Simulation summary

Formula  Space group  Method  Result
CdLuPd  P-62m, hexagonal  DFT-PBE  net magnetization 0.00 μB/atom
F2Mg2O4Te  C2/m, monoclinic  DFT (r2SCAN)  ρ_calc 4.41 g/cm³; ΔE vs. competing phases 51 meV/atom; crystal binding energy relative to isolated atoms 4.50 eV/atom